Calculated properties

| Crystal | Symmetry | Case | Functional | Remark | Result |
|---|---|---|---|---|---|
| Mg₄GaSn₅ | P4/mmm | (110)-oriented surface, 7.1 Å film | PBEsol | - | density of states within about 0.2 eV of the Fermi level 0.484 states/eV per atom |
| Be₆NiZn | R3̄m | (112̄0)-oriented surface, 5.5 Å film | PBEsol | - | density of states within about 0.2 eV of the Fermi level 0.373 states/eV per atom |
| BaZn₂Al | R3m | - | vdW-DF-cx | - | density of states within about 0.2 eV of the Fermi level 0.736 states/eV per atom; mean Fermi velocity 3.875 10⁵ m/s |
| FeCo₃Ga₂ | P4/mmm | (110)-oriented surface, 8.0 Å film | HSE06 | - | density of states within about 0.2 eV of the Fermi level 0.218 states/eV per atom; spin polarisation near the Fermi level 18.92 %; largest spin moment on one atom 3.357 μB |
| Ni₄ZnAl | C2/m | (100)-oriented surface, 11.5 Å film | r2SCAN | - | density of states within about 0.2 eV of the Fermi level 0.873 states/eV per atom |
| SrFeN₂ | P2₁/c | (110)-oriented surface, 8.8 Å film | PBEsol | - | density of states within about 0.2 eV of the Fermi level 0.628 states/eV per atom |
| Zr6GeBi2 | P-62m | (10-10) surface, 19.8 Å film | HSE06 | - | density of states within about 0.2 eV of the Fermi level 0.459 states/eV per atom |
| Ir₃Co | Imm2 | (100)-oriented surface, 8.1 Å film | HSE06 | - | density of states within about 0.2 eV of the Fermi level 0.514 states/eV per atom; spin polarisation near the Fermi level -10.76 %; largest spin moment on one atom 2.477 μB |
| ordered HfAs₀.₅P₀.₅ | P6₃/mmc | - | PBEsol | - | density of states within about 0.2 eV of the Fermi level 0.227 states/eV per atom; shear modulus (Hill average) 85.72 GPa; Young's modulus (Hill average) 215.3 GPa; elastic constant C11 218.5 GPa; elastic constant C12 99.83 GPa; elastic constant C13 109.2 GPa |
| AuIn2SnBi | P3m1 | - | r2SCAN+SOC | - | density of states within about 0.2 eV of the Fermi level 0.421 states/eV per atom |
| Sc₂Cu₂Bi | P4/mbm | - | vdW-DF3-opt2 | - | density of states within about 0.2 eV of the Fermi level 0.453 states/eV per atom |
| Ti₄GaSn | P6̄m2 | (112̄0)-oriented surface, 9.2 Å film | PBEsol | - | density of states within about 0.2 eV of the Fermi level 1.158 states/eV per atom |
| TaRu₅Si₄ | P4/mmm | - | r2SCAN+D3(BJ)-ATM+SOC | doubtful | density of states within about 0.2 eV of the Fermi level 0.306 states/eV per atom |
| TiVO4 | Pmma | (001) surface, 9.4 Å film | r2SCAN+rVV10 | - | density of states within about 0.2 eV of the Fermi level 0.308 states/eV per atom; spin polarisation near the Fermi level 100 %; largest spin moment on one atom 0.921 μB |
| full-Heusler ZrNi₂Sn | - | - | PBEsol | - | density of states within about 0.2 eV of the Fermi level 0.574 states/eV per atom; mean Fermi velocity 3.675 10⁵ m/s |
| Y3ScAg2 | P4/mmm | (101) surface, 13.6 Å film | HSEsol | - | density of states within about 0.2 eV of the Fermi level 0.749 states/eV per atom |
| orthorhombic ruthenium diboride | - | (100)-oriented surface, 5.7 Å film | r2SCAN+rVV10 | - | density of states within about 0.2 eV of the Fermi level 0.333 states/eV per atom |
| Sc₅GeS₄ | I4/m | (001)-oriented surface, 10.4 Å film | WC | - | density of states within about 0.2 eV of the Fermi level 0.410 states/eV per atom |
| Hf2Pt3Pd | - | (110) film, about 7 Å thick, with Au for the outermost Pd | PBEsol | doubtful | density of states within about 0.2 eV of the Fermi level 0.491 states/eV per atom |
| TiAu4 | I4/m | (100) surface, 6.5 Å film | PBEsol | - | density of states within about 0.2 eV of the Fermi level 0.780 states/eV per atom |
| Nb₇Ru | I4/mmm | (100)-oriented surface, 11.4 Å film | r2SCAN | doubtful | density of states within about 0.2 eV of the Fermi level 0.827 states/eV per atom |
| TiTaZnC | - | (11-20) film, about 9 Å thick (on the ordered crystal's own axes) | HSE06 | - | density of states within about 0.2 eV of the Fermi level 0.378 states/eV per atom |
| Co₄AgAl₅ | P4/mmm | (110)-oriented surface, 8.0 Å film | HSE06 | - | density of states within about 0.2 eV of the Fermi level 0.292 states/eV per atom |
| Mn₂AuN | R3̄m | - | LDA | - | density of states within about 0.2 eV of the Fermi level 0.548 states/eV per atom; mean Fermi velocity 2.860 10⁵ m/s; spin polarisation near the Fermi level -50.55 %; largest spin moment on one atom 2.137 μB |
| Co3Pt3Ni | R3m | - | r2SCAN | - | density of states within about 0.2 eV of the Fermi level 0.926 states/eV per atom; spin polarisation near the Fermi level -63.76 %; largest spin moment on one atom 2.130 μB |
| Be₂Ru | P6₃/mmc | (101̄0)-oriented surface, 11.2 Å film | r2SCAN | - | density of states within about 0.2 eV of the Fermi level 0.658 states/eV per atom |
| TaMoNiAl | F4̄3m | (110)-oriented surface, 10.8 Å film | vdW-DF3-opt2 | - | density of states within about 0.2 eV of the Fermi level 0.816 states/eV per atom |
| TiPtSi₂ | Pmn2₁ | (100)-oriented surface, 6.0 Å film | WC | - | density of states within about 0.2 eV of the Fermi level 0.607 states/eV per atom |
| Hf₂GaN | R3̄m | (112̄0)-oriented surface, 7.9 Å film | HSE06 | - | density of states within about 0.2 eV of the Fermi level 0.408 states/eV per atom |
| SrAuP | I4₁md | (100)-oriented surface, 6.4 Å film | rev-vdW-DF2 | doubtful | density of states within about 0.2 eV of the Fermi level 0.387 states/eV per atom |
| Co5Cu | P-6m2 | (11-20) surface, 6.2 Å film | HSE06 | doubtful: the run may have ended in a false, metastable or unconverged electronic or spin state | density of states within about 0.2 eV of the Fermi level 0.194 states/eV per atom; spin polarisation near the Fermi level 13.13 %; largest spin moment on one atom 2.157 μB |
| Zr2NbSi2 | P4/mbm | (101) surface, 11.4 Å film | r2SCAN+D3(BJ)-ATM | - | density of states within about 0.2 eV of the Fermi level 0.563 states/eV per atom |